Calculated properties

crystal, space group, system, theory, lowest optical phonon at the zone centre (negative if imaginary) [cm⁻¹]
K2Li3I5, C2/m, -, DFT (LDA), 38.91
Y2Sc3In2N7, R3m, -4.5% biaxial strain in the (0001) plane, hybrid DFT (HSE06), 68.96
RbCs₃As₄H₄, P1, at 2 GPa, MACE-MPA-0+D3(BJ) (machine-learned potential), 42.79
IrRu₂, P6̄m2, -, PET-OMat-S (machine-learned potential), 75.31